At the hybrid DFT (HSE06) level, MnK2I2Br2 in C2/m, #12 shows a theoretical electronic band gap of 4.17 eV.
At the hybrid DFT (HSE06) level, SrBiFeO4 in P21/m shows a theoretical electronic band gap of 3.74 eV.
At the hybrid DFT (HSE06) level, CsCdPdBr6 in C2 shows a theoretical electronic band gap of 1.57 eV.
According to hybrid DFT (HSE06), K2NdPmTe4 in P2/m (remark: 4f levels left out) has a theoretical electronic band gap of 1.86 eV.